{"compound": "L21 Co2FeAl", "system": "zinc at the cobalt position, substitution level 1/16", "method": "DFT-HSE06", "remark": "doubtful: it includes the strain energy of another functional's geometry", "energy of substitution [eV]": -0.20}
{"compound": "ScVO4", "space_group": "C2/c, no. 15", "system": "ruthenium at the vanadium position, substitution level 1/4", "method": "DFT-PBEsol", "energy of substitution [eV]": 6.19}
{"compound": "BaMgAg", "space_group": "Pnma, no. 62", "system": "lithium at the magnesium position, substitution level 1/8", "method": "MACE-MPA-0 (machine-learned potential)", "energy of substitution [eV]": 0.06}
{"compound": "Li2Sn2Se3", "space_group": "P-1", "system": "Ga substituting for Sn, 1 in 10", "method": "optB88-vdW", "remark": "doubtful: it includes the strain energy of another functional's geometry", "energy of substitution [eV]": 0.61}
{"compound": "GeSe2", "space_group": "C2/m", "system": "Bi substituting for Se, 1 in 24", "method": "rVV10", "energy of substitution [eV]": 0.84}
{"compound": "Y2TaPt4Ge3", "space_group": "C222, no. 21", "system": "indium at the germanium position (5-fold site), substitution level 1/9", "method": "DFT-PBEsol", "energy of substitution [eV]": 1.13}
{"compound": "HfPd2Cu", "space_group": "Pmmn, no. 59", "system": "zirconium at the hafnium position, substitution level 1/8", "method": "r2SCAN+SOC", "remark": "doubtful: it includes the strain energy of another functional's geometry", "energy of substitution [eV]": 0.07}
{"compound": "LuB2C", "space_group": "Pbam", "system": "N substituting for C, 1 in 8", "method": "r2SCAN+SOC", "remark": "doubtful: it includes the strain energy of another functional's geometry", "energy of substitution [eV]": -0.55}
{"compound": "Fe4Co5", "space_group": "I4/mmm", "system": "Al substituting for Fe, 1 in 12", "method": "DFT-r2SCAN", "energy of substitution [eV]": -0.47}
{"compound": "Sr2CaPt7Si2", "space_group": "C2/m", "system": "Ba substituting for Sr, 1 in 6", "method": "DFT-PBEsol", "energy of substitution [eV]": 0.30}
{"compound": "Sc8CAs3S3", "space_group": "R-3m", "system": "Si substituting for As, 1 in 6", "method": "PET-OMat-S (machine-learned potential)", "energy of substitution [eV]": 1.49}
{"compound": "CaCo2Ga3", "space_group": "Cmcm, no. 63", "system": "cadmium at the gallium position (9-fold site), substitution level 1/12", "method": "DFT-HSE06", "energy of substitution [eV]": 1.56}
{"compound": "CaCu5-type YbNi5", "system": "iron at the nickel position (8-fold site), substitution level 1/30", "method": "SOGGA", "remark": "doubtful: it includes the strain energy of another functional's geometry", "energy of substitution [eV]": 0.26}
{"compound": "D022 TaAl3", "system": "lead at the aluminum position (site 1 of 2), substitution level 1/27", "method": "SevenNet-l3i5 (machine-learned potential)", "energy of substitution [eV]": 1.80}
{"compound": "Cd5Hg3Se2Te6", "space_group": "Pmm2, no. 25", "system": "bromine at the tellurium position (site 2 of 4), substitution level 1/12", "method": "DFT-HSE06", "remark": "doubtful: it includes the strain energy of another functional's geometry", "energy of substitution [eV]": 0.32}
{"compound": "Ti3IrCo2", "space_group": "P-3m1, no. 164", "system": "nickel at the cobalt position (site 2 of 3), substitution level 1/12", "method": "DFT-r2SCAN", "remark": "doubtful", "energy of substitution [eV]": 0.38}